1. ordered GaP₀.₂₅As₀.₂₅Sb₀.₅ in Ama2, orthorhombic, at the lattice parameters of In₄PAsSb₂: DFT (LDA) calculated band gap 0.00 eV
2. rock-salt CsH in Fm-3m: GW (G₀W₀@PBE) calculated band gap 4.17 eV [experiment: band gap = 4.4 eV (at zero pressure)]